HSE06+D3 gives SbAs3Se6 in Pmc21 a ΔE_mix vs. Pnma Sb2Se3 and Pnma As2Se3 of 8.786 meV per atom.